Sn2S3 (tin sesquisulfide) in No. 148, orbitals: S Sn by r2SCAN+rVV10 => proportion of sulfur p states at the bottom of the conduction band of a free-standing single layer 45 %, Sn s-orbital character of the CBM in the freestanding monolayer 29 %, proportion of tin p states at the bottom of the conduction band of a free-standing single layer 18 %